DFT results

Q: What does LDA give for orthorhombic TiWO4 [#18] (remark: doubtful: the average over energy may be far from the value at the Fermi level itself, and can even change the other way)?
A: The mean density of states in a window of roughly ±0.4 eV centred on EF is 0.582 states/eV per atom.

Task: estimate the r²SCAN result for neutral antisite Hf on the Zr sublattice (next to 2 C and 4 N) in triclinic Zr3Hf3CN3 [#1] (supercell of 30 atoms).
Answer: mean density of states in a window of roughly ±0.4 eV centred on EF 0.502 states/eV per atom

Task: estimate the r2SCAN+D3(BJ) result for cubic Ag3Pt [#221].
Answer: mean density of states in a window of roughly ±0.4 eV centred on EF 0.291 states/eV per atom

Task: estimate the HSE06 result for In on the Ru site in tetragonal Al3Ru2 [#139] (on 1 of 10 sublattice sites).
Answer: mean density of states in a window of roughly ±0.4 eV centred on EF 0.206 states/eV per atom

Q: What does GGA-PBEsol give for W on the Co site in hexagonal Co3Si [#194] (on 1 of 18 sublattice sites)?
A: The mean density of states in a window of roughly ±0.4 eV centred on EF is 1.208 states/eV per atom.

Task: estimate the HSE06 result for Co on the vanadium site in Cr3Si-type PtV3 (on 1 of 24 sublattice sites).
Answer: mean density of states in a window of roughly ±0.4 eV centred on EF 0.749 states/eV per atom

Task: estimate the r²SCAN result for a neutral missing Ru atom in tetragonal Co2RuW [#123] (supercell of 32 atoms).
Answer: mean density of states in a window of roughly ±0.4 eV centred on EF 0.779 states/eV per atom

Q: What does r²SCAN give for Si on the vanadium site (12-fold site) in tetragonal V5Se4 [#87] (on 1 of 15 sublattice sites)?
A: The mean density of states in a window of roughly ±0.4 eV centred on EF is 0.550 states/eV per atom.

Q: What does LDA give for orthorhombic ruthenium diboride?
A: The mean density of states in a window of roughly ±0.4 eV centred on EF is 0.257 states/eV per atom.

Q: What does v2-sregTM give for cubic CmPt2 [#227]?
A: The mean density of states in a window of roughly ±0.4 eV centred on EF is 0.527 states/eV per atom, the spin polarization around the Fermi energy is 2.12 % and the largest atomic spin magnetic moment is 6.669 Bohr magnetons.

Q: What does GGA-PBEsol give for a neutral missing Hf atom (next to 1 Cu and 7 Zn) in monoclinic Zn5CuHf6 [#12] (supercell of 24 atoms)?
A: The mean density of states in a window of roughly ±0.4 eV centred on EF is 0.849 states/eV per atom.

Task: estimate the r²SCAN result for a neutral C interstitial defect in orthorhombic CoV5 [#65] (supercell of 36 atoms).
Answer: mean density of states in a window of roughly ±0.4 eV centred on EF 0.992 states/eV per atom

Task: estimate the r²SCAN result for Hf substituting for Zr (site 1 of 2) in Zr3Ti2N5 [C2/m] (1 in 15).
Answer: mean density of states in a window of roughly ±0.4 eV centred on EF 0.372 states/eV per atom

Task: estimate the GGA-PBEsol result for a neutral missing Ca atom (next to 4 Ba, 6 Ca and 2 Sr) in triclinic Ca8Sr3Ba3 [#2] (supercell of 28 atoms).
Answer: mean density of states in a window of roughly ±0.4 eV centred on EF 1.415 states/eV per atom

Q: What does HSE06 give for Au on the Ni site (site 2 of 2) in orthorhombic Al4Ni3Co [#47] (on 1 of 12 sublattice sites) (remark: doubtful: the cells may be in different spin or electronic states, so their differences needn't come from the stated change)?
A: The mean density of states in a window of roughly ±0.4 eV centred on EF is 0.270 states/eV per atom and the net spin magnetization integrated over the cell is 6.631 Bohr magnetons.

Task: estimate the r2SCAN-L result for monoclinic ordered Hf0.875Ti0.125C [#12].
Answer: mean density of states in a window of roughly ±0.4 eV centred on EF 0.137 states/eV per atom